{"formula": "amorphous InGaZnO4", "case": "O atom (bonded to 1 In, 1 Ga and 2 Zn; 3.60 Å from the defect) at an O vacancy (charge +2; the missing O was bonded to 1 In, 1 Ga and 2 Zn; nearest metals Zn at 2.2 Å, Zn at 2.4 Å, Ga at 2.5 Å, In at 2.6 Å and Ga at 3.5 Å)", "xc": "r2SCAN", "remark": "such values missed their lab check; a learned potential made the glass; the sign means little, as η is near 1", "electric quadrupole coupling constant C_Q of the O-17 nucleus [MHz]": -0.79, "asymmetry parameter of the nuclear quadrupole interaction": 0.98}
{"formula": "amorphous In-Ga-Zn oxide (In:Ga:Zn = 2:3:1)", "case": "O atom (bonded to 3 In and 1 Zn; 3.09 Å from the defect) at an O vacancy holding two H (charge +2; as one H on metal and a hydroxyl; the missing O was bonded to 1 In and 2 Ga; nearest metals Ga at 1.9 Å, In at 2.1 Å, Ga at 2.5 Å, In at 3.1 Å and Ga at 3.5 Å)", "xc": "LAK on r2SCAN geometries", "remark": "such values missed their lab check; a learned potential made the glass; the sign means little, as η is near 1", "electric quadrupole coupling constant C_Q of the O-17 nucleus [MHz]": -1.48}
{"formula": "amorphous gallium zinc oxide with an atomic Ga:Zn ratio of 1:2", "case": "O atom (bonded to 1 Ga and 3 Zn; 2.46 Å from the defect) at an O vacancy (charge +2; the missing O was bonded to 1 Ga and 2 Zn; nearest metals Zn at 1.8 Å, Ga at 1.9 Å, Zn at 2.2 Å, Ga at 3.1 Å and Zn at 3.4 Å)", "xc": "r2SCAN", "remark": "such values missed their lab check; a learned potential made the glass; includes a lasting rearrangement of the glass; the sign means little, as η is near 1", "electric quadrupole coupling constant C_Q of the O-17 nucleus [MHz]": -1.80, "asymmetry parameter of the nuclear quadrupole interaction": 0.93}
{"formula": "amorphous Ga-Zn oxide (Ga:Zn = 1:1)", "case": "O atom (bonded to 1 Ga and 2 Zn at 1.82 to 1.92 Å), defect-free, quenched sample 5", "xc": "HSE06 on r2SCAN geometries", "remark": "such values missed their lab check; a learned potential made the glass", "electric quadrupole coupling constant C_Q of the O-17 nucleus [MHz]": 5.43}
{"formula": "amorphous indium gallium oxide with an atomic In:Ga ratio of 2:1", "case": "O atom (bonded to 2 In and 1 Ga; 2.91 Å from the defect) at an O vacancy holding two H (charge +2; as one H on metal and a hydroxyl; the missing O was bonded to 2 In and 2 Ga; nearest metals Ga at 1.8 Å, Ga at 1.9 Å, In at 2.7 Å, In at 3.2 Å and Ga at 3.5 Å)", "xc": "r2SCAN", "remark": "such values missed their lab check; a learned potential made the glass; includes a lasting rearrangement of the glass", "electric quadrupole coupling constant C_Q of the O-17 nucleus [MHz]": 5.67, "asymmetry parameter of the nuclear quadrupole interaction": 0.58}
{"formula": "amorphous phase of In-Ga-Zn-O with 1:4:1 cation stoichiometry", "case": "O atom (bonded to 1 In and 2 Ga; 2.69 Å from the defect) at an O vacancy holding two H (charge +2; as one H on metal and a hydroxyl; the missing O was bonded to 1 In, 1 Ga and 1 Zn; nearest metals Ga at 2.1 Å, Zn at 2.2 Å, In at 2.7 Å, Ga at 2.8 Å and Zn at 3.1 Å)", "xc": "LAK on r2SCAN geometries", "remark": "such values missed their lab check; a learned potential made the glass", "electric quadrupole coupling constant C_Q of the O-17 nucleus [MHz]": 5.57}
{"formula": "amorphous phase of In-Ga-Zn-O with 3:2:1 cation stoichiometry", "case": "O atom (neighbours Zn at 2.09 Å (which has 3 O), In at 2.11 Å (5 O), In at 2.11 Å (5 O), In at 2.33 Å (6 O); 2.56 Å from the defect) at interstitial H (charge -1; as H on metal; nearest metals Zn at 1.6 Å, In at 1.9 Å, In at 2.8 Å, Ga at 3.1 Å and In at 3.4 Å)", "xc": "LAK on r2SCAN geometries", "remark": "such values missed their lab check; a learned potential made the glass; usually not the lowest form at this charge; includes a lasting rearrangement of the glass; the sign means little, as η is near 1", "electric quadrupole coupling constant C_Q of the O-17 nucleus [MHz]": 1.62, "asymmetry parameter of the nuclear quadrupole interaction": 0.77}
{"formula": "amorphous In-Zn oxide (In:Zn = 1:2)", "case": "O atom (neighbours Zn at 1.98 Å (which has 4 O), Zn at 2.01 Å (3 O), In at 2.14 Å (6 O), In at 2.15 Å (6 O); 2.64 Å from the defect) at an O vacancy holding one H (charge -1; as H on metal; the missing O was bonded to 4 Zn; nearest metals Zn at 1.7 Å, Zn at 1.7 Å, Zn at 1.9 Å, Zn at 2.3 Å and Zn at 3.2 Å)", "xc": "LAK on r2SCAN geometries", "remark": "such values missed their lab check; a learned potential made the glass; it may ionize in a larger cell; metals trap two of the electrons, and in HSE06 such forms are almost never as stable as charge +1", "electric quadrupole coupling constant C_Q of the O-17 nucleus [MHz]": 1.79, "asymmetry parameter of the nuclear quadrupole interaction": 0.34}
{"formula": "amorphous gallium zinc oxide with an atomic Ga:Zn ratio of 5:1", "case": "O atom (bonded to 2 Ga and 2 Zn at 1.90 to 2.07 Å), defect-free, melt-quenched sample 6", "xc": "HSE06 on r2SCAN geometries", "remark": "such values missed their lab check; a learned potential made the glass", "electric quadrupole coupling constant C_Q of the O-17 nucleus [MHz]": 1.52}
{"formula": "amorphous indium gallium oxide with an atomic In:Ga ratio of 1:2", "case": "O atom (bonded to 1 In and 2 Ga; 2.91 Å from the defect) (the higher in coupling of 2 such) at an O vacancy (charge 0; the missing O was bonded to 1 In and 2 Ga; nearest metals Ga at 1.5 Å, In at 1.5 Å, Ga at 2.5 Å, Ga at 3.3 Å and In at 3.4 Å)", "xc": "LAK on r2SCAN geometries", "remark": "such values missed their lab check; a learned potential made the glass", "electric quadrupole coupling constant C_Q of the O-17 nucleus [MHz]": 5.12}
{"formula": "amorphous indium gallium oxide with an atomic In:Ga ratio of 1:5", "case": "O atom (bonded to 3 Ga at 1.85 to 1.87 Å) (the lower in coupling of 2 such), defect-free, melt-quenched sample 3", "xc": "r2SCAN", "remark": "such values missed their lab check; a learned potential made the glass", "electric quadrupole coupling constant C_Q of the O-17 nucleus [MHz]": -3.75, "asymmetry parameter of the nuclear quadrupole interaction": 0.84}
{"formula": "amorphous indium gallium oxide with an atomic In:Ga ratio of 3:1", "case": "O atom (bonded to 4 In; 3.17 Å from the defect) at an O vacancy with one H 2.6 Å away (charge -1; as H on metal; the missing O was bonded to 3 In; the metals nearest to the vacant site are In at 1.6 Å, In at 2.2 Å, In at 2.5 Å, In at 2.8 Å and Ga at 3.0 Å)", "xc": "r2SCAN", "remark": "such values missed their lab check; a learned potential made the glass; it may ionize in a larger cell; metals trap two of the electrons, and in HSE06 such forms are almost never as stable as charge +1", "electric quadrupole coupling constant C_Q of the O-17 nucleus [MHz]": 3.58, "asymmetry parameter of the nuclear quadrupole interaction": 0.48}